{"compound": "(11-20)-oriented GaAlN₂ surface", "space_group": "P3m1", "system": "6.3 Å film", "method": "PET-OMAD-S (machine-learned potential)", "surface energy γ [J m⁻²]": 2.05}
{"compound": "CoAg", "space_group": "P-6m2", "system": "(11-20) surface, 6.7 Å film", "method": "DFT (PBEsol)", "surface energy γ [J m⁻²]": 1.29}
{"compound": "(10-10)-oriented wurtzite MgTe surface", "space_group": "P6₃mc", "system": "15.8 Å film", "method": "r2SCAN+D4", "surface energy γ [J m⁻²]": 0.42}
{"compound": "(110)-oriented chalcopyrite AgInS₂ surface", "system": "6.3 Å film", "method": "DFT (PBE)", "surface energy γ [J m⁻²]": 0.34}
{"compound": "NiCuIn", "space_group": "P3m1", "system": "(11-20) surface, 8.4 Å film", "method": "DFT-LDA", "surface energy γ [J m⁻²]": 1.32}
{"compound": "(11-20)-oriented wurtzite ZnS surface", "space_group": "P6₃mc", "system": "3.8 Å film", "method": "DFT (PBE)", "surface energy γ [J m⁻²]": 0.29}
{"compound": "(001)-oriented CoNiAl₂ surface", "space_group": "P2₁", "system": "4.6 Å film", "method": "DFT (PBE)", "remark": "doubtful: it includes the strain energy of another functional's geometry", "surface energy γ [J m⁻²]": 1.95}
{"compound": "(010)-oriented SnGeSTe surface", "space_group": "Cm", "system": "6.3 Å film", "method": "DFT (PBE)", "surface energy γ [J m⁻²]": 0.29}
{"compound": "(110)-oriented NaCl-type BaO surface", "system": "5.9 Å film", "method": "rigid-ion Morse (force field)", "surface energy γ [J m⁻²]": 1.00}
{"compound": "(010)-oriented TiPdSi₂ surface", "space_group": "P2₁/m", "system": "7.0 Å film", "method": "DFT (PBEsol)", "surface energy γ [J m⁻²]": 1.58}
{"compound": "(11-20)-oriented In₂PSb surface", "space_group": "R3m", "system": "6.7 Å film", "method": "DFT (PBE)", "surface energy γ [J m⁻²]": 0.41}
{"compound": "(100)-oriented Cd₂SeTe surface", "space_group": "P4/nmm", "system": "6.3 Å film", "method": "PET-OMat-S (machine-learned potential)", "surface energy γ [J m⁻²]": 0.38}